Computed values

r2SCAN+rVV10 predicts that Bi_4 on hydroxylated α-Al$_2$O$_3$(0001) (15.3 bridging OH nm⁻²) (lowest flat-lying form) (remark: the flat form isn't level) has a shortest Bi-Bi internuclear distance in the cluster of 2.94 Å, a distance to the nearest surface O atom of 2.98 Å, a Σq_Bader over the cluster atoms of 0.08 e, a net spin magnetization of the cluster by Hirshfeld partitioning of 0.1 Bohr magnetons and a cluster–support adhesion energy, E$_{adh}$ (gas-phase cluster fixed in the adsorbed geometry as reference, positive for binding) of 0.87 eV.

r2SCAN+rVV10 gives Bi_4 cluster adsorbed on Ag(111) (lowest flat-lying form) a shortest Bi-Bi internuclear distance in the cluster of 3.09 Å, a distance to the nearest surface Ag atom of 2.94 Å, a Σq_Bader over the cluster atoms of 0.35 e, a net spin magnetization of the cluster by Hirshfeld partitioning of 0.0 Bohr magnetons and a cluster–support adhesion energy, E$_{adh}$ (gas-phase cluster fixed in the adsorbed geometry as reference, positive for binding) of 5.75 eV.